Calculated properties

- Ba2Mg6Ga3 (P31m), substitutional Si impurity at the Ga site, site fraction 1/9: DFT (r2SCAN) substitution energy E_sub -0.2 eV
- MnZnGa2 (P4/mmm), substitutional Mg impurity at the Mn site, site fraction 1/8: BEEF-vdW (remark: doubtful: it includes the strain energy of another functional's geometry) substitution energy E_sub 0.2 eV
- BaGa4O7 (Pmn21), substitutional Zn impurity at the Ga site (site 2 of 2), site fraction 1/16: DFT-PBEsol substitution energy E_sub 3.2 eV
- YSc4In3N8 (C2/m), substitutional C impurity at the N site (next to 2 In, 2 Sc and 2 Y), site fraction 1/16: DFT-PBEsol substitution energy E_sub 3.8 eV